DFT results

When the (11$\bar{2}$0) facet of rhombohedral Au$_{2}$Ge$_{2}$MgTi (space group R3m) (8.6 Å film) is calculated with DFT-PBE (remark: doubtful: it includes the strain energy of another functional's geometry), the surface formation energy is 1.2 J m-2.
We ran MACE-MPA-0 (machine-learned potential) on the (100) facet of orthorhombic AgPd$_{2}$Ti (space group Pmmn) (4.6 Å film) and found that its surface formation energy is 1.2 J m-2.
When the (110) facet of cubic AuCdSb (space group F$\bar{4}$3m) (7.1 Å film) is calculated with DFT (LDA), the surface formation energy is 0.9 J m-2.
We ran MACE-MPA-0 (machine-learned potential) on the (11$\bar{2}$0) facet of rhombohedral AsIn$_{5}$PSb$_{3}$ (space group R3m) (8.9 Å film) and found that its surface formation energy is 0.4 J m-2.
We ran Buckingham (force field) on the (010) surface of TiO2 (space group Pnma) (7.5 Å film) (remark: doubtful) and found that its surface formation energy is 0.9 J m-2. In experiments on TiO2 (rutile, P42/mnm), the mean surface energy is 2.2 J/m² (calorimetry).
We ran DFT-r2SCAN on the (100) facet of tetragonal CdGeTe$_{4}$Tl$_{2}$ (space group I$\bar{4}$2m) (12.5 Å film) and found that its surface formation energy is 0.2 J m-2.
When the (11-20) surface of CoPtCu (space group P3m1) (5.3 Å film) is calculated with DFT-r2SCAN (remark: doubtful: it includes the strain energy of another functional's geometry), the surface formation energy is 1.9 J m-2.
When the (100) surface of In3PSb2 (space group I-4m2) (6.8 Å film) is calculated with PBE+D3(BJ) (remark: doubtful: it includes the strain energy of another functional's geometry), the surface formation energy is 0.6 J m-2.
When the (100) facet of orthorhombic AlAsPdTi (space group Pmn2$_{1}$) (5.4 Å film) is calculated with DFT (LDA) (remark: doubtful: it includes the strain energy of another functional's geometry), the surface formation energy is 1.5 J m-2.
When the (11$\bar{2}$0) facet of trigonal AlB$_{2}$P$_{3}$ (space group P3m1) (3.4 Å film) is calculated with RPBE (remark: doubtful: it includes the strain energy of another functional's geometry), the surface formation energy is 0.6 J m-2.
We ran DFT-r2SCAN on the (010) surface of ZrTiNiSi3 (space group Amm2) (3.7 Å film) (remark: doubtful: it includes the strain energy of another functional's geometry) and found that its surface formation energy is 1.6 J m-2.
When the (100) facet of tetragonal In$_{3}$ScTe$_{4}$ (space group I$\bar{4}$2m) (12.4 Å film) is calculated with DFT-PBE (remark: doubtful: it includes the strain energy of another functional's geometry), the surface formation energy is 0.1 J m-2.